Computed values

cubic zinc telluride, C-on-Te substitution by HSE06 (remark: a further charge may be stable) -> most positive stable charge state 0.00 e, lowest thermodynamically stable charge state -2 e
zinc-blende Ge0.5Si0.5, interstitial Au atom by HSE06 (remark: a lower state may be missing; a further charge may be stable; this method missed its lab check) -> most positive stable charge state 1 e, lowest thermodynamically stable charge state 0.00 e
wurtzite BeO [P63mc], interstitial Co by DD-RSH-CAM (remark: a lower state may be missing; a further charge may be stable; this method missed its lab check) -> most positive stable charge state 3 e, lowest thermodynamically stable charge state -3 e
ordered In0.125Al0.875N [Cm], Zr-on-Al substitution, chemically ordered alloy, 4b site, 4 N neighbors, mean bond length 1.90 Å by DD-RSH-CAM (remark: a further charge may be stable; this method missed its lab check) -> most positive stable charge state 1 e, lowest thermodynamically stable charge state 0.00 e
rutile tin(IV) oxide [P42/mnm], interstitial Na atom by HSE06 (remark: a lower state may be missing; this method missed its lab check) -> most positive stable charge state 1 e, lowest thermodynamically stable charge state 0.00 e
C-type lanthanum sesquioxide, Bi-on-La substitution, site 8a, first coordination shell 6 × O, average site–O distance 2.45 Å by DD-RSH-CAM -> most positive stable charge state 2 e, lowest thermodynamically stable charge state -2 e
2H-tungsten(IV) sulfide, interstitial Ni atom by HSE06 (remark: a lower state may be missing; a further charge may be stable; this method missed its lab check) -> most positive stable charge state 1 e, lowest thermodynamically stable charge state 0.00 e
zircon-type hafnium(IV) silicate, Bi-on-Hf substitution by DD-RSH-CAM (remark: this method missed its lab check) -> most positive stable charge state 1 e, lowest thermodynamically stable charge state -1 e
beta-trisilicon tetranitride [P63/m], interstitial Mn atom by DD-RSH-CAM (remark: a lower state may be missing; this method missed its lab check) -> most positive stable charge state 2 e
zinc-blende ZnSe [F-43m], C on Se's site by HSE06 (remark: a further charge may be stable) -> most positive stable charge state 0.00 e, lowest thermodynamically stable charge state -2 e
Pb2ZrTiO6 [R3m], Mo on Zr's site by HSE06 (remark: a further charge may be stable) -> most positive stable charge state 2 e
zinc-blende AlAs [F-43m], Zn on Al's site by r2SCAN with HSE06 band edges (remark: a further charge may be stable; this method missed its lab check) -> most positive stable charge state 0.00 e, lowest thermodynamically stable charge state -1 e
CuAu-I Ga0.5Al0.5As, interstitial Mg atom, chemically ordered alloy by HSE06 (remark: a further charge may be stable; a lower state may be missing; this method missed its lab check) -> most positive stable charge state 2 e
cubic BAs [F-43m], Cu on B's site by DD-RSH-CAM (remark: this method missed its lab check) -> most positive stable charge state 1 e, lowest thermodynamically stable charge state -2 e
α-GeSe [Pnma], interstitial H by r2SCAN+rVV10 with HSE06 band edges -> most positive stable charge state 1 e, lowest thermodynamically stable charge state -1 e
substitutional Sb on the Mo site in freestanding 2H-MoS2 monolayer by HSE06 -> maximum stable charge state 1 e, minimum stable charge state -1 e
3C-carborundum [F-43m], Al-on-Si substitution by HSE06 (remark: not checked against measurements) -> most positive stable charge state 0.00 e, lowest thermodynamically stable charge state -1 e
ferroelectric lithium metaniobate, Mg-on-Li substitution by HSE06 (remark: a further charge may be stable; this method missed its lab check) -> most positive stable charge state 1 e, lowest thermodynamically stable charge state 0.00 e
rhombohedral perovskite lanthanum aluminium oxide, Sn-on-La substitution by HSE06 (remark: this method missed its lab check) -> most positive stable charge state 1 e, lowest thermodynamically stable charge state -1 e
B-ditantalum pentoxide, P-on-O substitution, Wyckoff position 8f, coordinated by 2 Ta at 1.92 Å on average by DD-RSH-CAM (remark: a lower state may be missing; this method missed its lab check) -> most positive stable charge state 7 e, lowest thermodynamically stable charge state -1 e
cubic gallium monoarsenide, Cd-on-Ga substitution by HSE06 (remark: not checked against measurements) -> most positive stable charge state 0.00 e, lowest thermodynamically stable charge state -1 e
wurtzite GaN [P63mc], Ru on Ga's site by HSE06 (remark: a lower state may be missing; a further charge may be stable) -> most positive stable charge state 2 e, lowest thermodynamically stable charge state -1 e
ordered Sc0.125Al0.875N [Cm], As-on-N substitution, atomically ordered alloy, substitution at the 2a Wyckoff site, 4 neighbouring Al atoms, average site–Al distance 1.94 Å by r2SCAN with HSE06 band edges (remark: a further charge may be stable; the carriers may be the host's own; a charge may not be stable) -> most positive stable charge state 6 e
α-quartz GeO2 [P3121], interstitial C by DD-RSH-CAM (remark: a further charge may be stable; a lower state may be missing; this method missed its lab check) -> most positive stable charge state 4 e, lowest thermodynamically stable charge state 0.00 e
α-germanium, substitutional Y impurity by HSE06 (remark: this method missed its lab check) -> most positive stable charge state 0.00 e, lowest thermodynamically stable charge state -1 e
boron nitride [F-43m], Y-on-B substitution by DD-RSH-CAM -> most positive stable charge state 1 e, lowest thermodynamically stable charge state 0.00 e
wurtzite CdS [P63mc], Ru on Cd's site by DD-RSH-CAM -> most positive stable charge state 2 e, lowest thermodynamically stable charge state 0.00 e
GeSi3 [P-4m2], Li on Ge's site, an ordered alloy by DD-RSH-CAM (remark: this method missed its lab check) -> most positive stable charge state 1 e
ordered Hf0.5Zr0.5O2 [P21], H-on-O substitution, chemically ordered alloy, host site 2a with 2 Zr/1 Hf/1 O coordination, d_avg = 2.21 Å by DD-RSH-CAM (remark: the carriers may be the host's own; a further charge may be stable; this method missed its lab check) -> most positive stable charge state 1 e, lowest thermodynamically stable charge state -1 e
tungstia [P21/c], F-on-O substitution, 4e Wyckoff site, 2 W neighbours, mean distance 1.91 Å by HSE06 (remark: a further charge may be stable; this method missed its lab check) -> most positive stable charge state 1 e, lowest thermodynamically stable charge state 0.00 e
α-Ga2O3 [R-3c], Gd on Ga's site by HSE06 (remark: the carriers may be the host's own; a charge may not be stable) -> most positive stable charge state 2 e
zinc-blende indium monophosphide [F-43m], interstitial Ag atom by HSE06 (remark: a lower state may be missing; this method missed its lab check) -> most positive stable charge state 1 e, lowest thermodynamically stable charge state 0.00 e